First-principles data

[MACE-MPA-0 (machine-learned potential)] LaYTa2O8 (P2): minimum optical phonon frequency ω_min at the Γ point (imaginary modes negative) = 86.73 cm^-1